BLYP predicts that Ce15B8N25 (R-3c) has a site-resolved spin magnetic moment of Ce of 0.56 μ_B.
OFR2 gives Os₄CeP₁₂ (Im3̄, no. 204) a site-resolved spin magnetic moment of Ce of 0.00 μ_B.
Measurements on CeS (Fm-3m) find an ordered moment of 0.57 μB (cubic, for Ce, 4.2 K). SCAN predicts that CeS (Fm3̄m, no. 225) has a site-resolved spin magnetic moment of Ce of 1.01 μ_B.
BEEF-vdW predicts that Pt₂Ce (Fd3̄m, no. 227) has a site-resolved spin magnetic moment of Ce of 1.03 μ_B.
r2SCANh predicts that skutterudite Ru₄CeP₁₂ has a site-resolved spin magnetic moment of Ce of 0.87 μ_B.
r2SCANh gives In₅CoCe (P4/mmm, no. 123) a site-resolved spin magnetic moment of Ce of 1.05 μ_B and a site-resolved spin magnetic moment of Co of 1.70 μ_B.
BEEF-vdW predicts that CeNi2Al3 (P6/mmm) has a site-resolved spin magnetic moment of Ce of 0.00 μ_B.
r2SCANh predicts that monazite CePO₄ has a site-resolved spin magnetic moment of Ce of 0.95 μ_B.